Simulation summary

LDA gives (Ca, Ge)-codoped w-GaN with Ca on 12.5% and Ge on 12.5% of cation sites (relaxed lattice parameters and positions (zero stress), one Ga36Ca6Ge6N48 SQS, no configurational averaging) (remark: not checked against measurements) an electromechanical coupling coefficient k_t² of 2.6 %.